Computed values

1. O7SiY2Zr (No. 8): PBEsol (remark: doubtful) harmonic average of the effective mass of holes over crystal directions 4.950 m_e